| Formula | Case | Method | Remark | Decadic logarithm of the rate coefficient in s⁻¹ for reaction out of the adsorbed state at 250 °C |
|---|---|---|---|---|
| a-Si3N4 with 4.3 NH2/nm² and 4.3 NH/nm² | reaction [C2H3O2]* + Mo(NtBu)2(NMe2)2 → NMe2* + [C2H3O2]Mo(NtBu)2(NMe2) (Mo(NtBu)2(NMe2)2 = bis(tert-butylimido)bis(dimethylamido)molybdenum) at a full inhibitor layer of acetic acid (bound by AcOH + NH2* → C2H3O2* + NH3; 4.3 per nm²), less one molecule per cell,, 1.16 nm² cell, gas at 10 Pa | transition-state theory on optB88-vdW//r²SCAN+rVV10 | not checked against measurements; an unconfirmed saddle; its edge-sharing tetrahedra may be unusually reactive; one patch of a glass that a learned potential made; the slab has a lower form; with estimated vibrations | -13.8 |
| W(110) (clean surface) | reaction [C2H5O]* + Mo(NtBu)2(NMe2)2 → NMe2* + [C2H5O]Mo(NtBu)2(NMe2) (Mo(NtBu)2(NMe2)2 = bis(tert-butylimido)bis(dimethylamido)molybdenum) at a full inhibitor layer of ethanol (bound by EtOH → C2H5O* + ½ H2; 6.7 per nm²), less one molecule per cell,, 1.48 nm² cell, gas at 10 Pa | transition-state theory on rev-vdW-DF2//r²SCAN+rVV10 | not checked against measurements; a higher saddle may lie on the way; an inhibitor lifts off the surface, over an unknown barrier; an unconfirmed saddle; the reference layer relaxed to a lower form; with estimated vibrations | -21.8 |